ordered Ba$_{0.5}$Sr$_{0.5}$Hf$_{0.5}$Ti$_{0.5}$O$_3$ (space group Pmmm, #47) (under uniaxial strain of +0.75% in the [001] direction) was studied in GGA-PBEsol, where its energy difference ΔE with respect to the unstrained lattice equals 0.641 meV per atom and its applied uniaxial stress (σ > 0 for tension) equals 2.091 GPa.
Ru$_3$PtNiSi$_5$ (space group P4mm, #99) was studied in PET-OMat-S (machine-learned potential), where its cell volume per atom equals 13 Å3/atom.
Within r2SCAN meta-GGA, CoAl$_3$ (space group Pm$\bar{3}$m, #221) (under uniaxial strain of -1.5% in the [111] direction) is found to have a computed band gap of 0.0 eV.
K$_4$P$_3$I$_3$ (space group Cm, #8) was studied in PET-OMAD-S (machine-learned potential), where its cell volume per atom equals 44 Å3/atom.
PtCu2 (space group I4/mmm) was studied in GGA-PBE (remark: doubtful: it includes the strain energy of another functional's geometry), where its formation energy equals -0.1 eV per atom.
Within MACE-MPA-0 (machine-learned potential), Ta$_3$SbO$_{10}$ (space group Pmm2, #25) (remark: without LO-TO splitting) is found to have a highest phonon wavenumber at q = 0 (without LO–TO splitting) of 901 1/cm.
Within HSEsol, BaTiO$_3$ (space group C222$_1$, #20) is found to have a computed direct band gap of 3.411 eV. Measurements on BaTiO3 (tetragonal, P4mm) find a smallest direct gap of 3.05 eV (single crystal, 298 K, from k^2 extrapolation, optical absorption edge).
Within Stillinger-Weber (force field), a two-dimensional structure of WSeTe (isotropic in-plane strain of -2%) (remark: without LO-TO splitting) is found to have a highest phonon wavenumber at q = 0 (without LO–TO splitting) of 342 1/cm.
Within GGA-PBE, TaRu11 (space group R32) is found to have a volumetric mass density of 12.70 g/cm³, an average nearest-neighbour interatomic distance of 2.648 Å, a cell length a of 4.745 Å, a cell length c of 26.01 Å and a mean distance between the tantalum site and the 12 closest atoms of 2.727 Å.
Within r2SCAN meta-GGA, CdHgTe2 (space group P-4m2) is found to have a lowest optical phonon frequency at Γ (imaginary shown as negative) of 23.04 1/cm.
Within PBE+D3(BJ), a sheet of BiSbTe3 (+3% biaxial strain in its plane) is found to have an energy difference ΔE with respect to the unstrained lattice of 12.48 meV per atom and a mean normal membrane stress (tension positive) of 1.993 N/m.
Ag$_3$NbO$_4$ (space group C2/c, #15) was studied in DFT-LDA (remark: doubtful: it includes the strain energy of another functional's geometry), where its formation energy equals -1.3 eV per atom.
Within PET-OMat-S+D3(BJ) (machine-learned potential), ordered Ge$_{1.5}$Si$_{1.5}$N$_4$ (space group R3, #146) is found to have an arithmetic mean of the Voigt and Reuss shear moduli of 120.9 GPa, a Young's modulus (Voigt–Reuss–Hill average) of 307.5 GPa, an elastic stiffness c11 of 414.1 GPa, an elastic stiffness c12 of 140.0 GPa, an elastic stiffness c13 of 114.5 GPa and an elastic stiffness c33 of 451.9 GPa.
ordered HgS$_{0.5}$Te$_{0.5}$ (space group P3m1, #156) was studied in PET-OMat-S (machine-learned potential) (remark: without LO-TO splitting), where its highest phonon wavenumber at q = 0 (without LO–TO splitting) equals 218 1/cm.
Within GGA-PBE, La$_2$PdTi$_3$O$_{10}$ (space group I$\bar{4}$m2, #119) (remark: doubtful: it includes the strain energy of another functional's geometry) is found to have a formation energy of -2.8 eV per atom.
Within WC, HfTaC$_2$ (space group P4/mmm, #123) is found to have a formation energy of -0.9 eV per atom.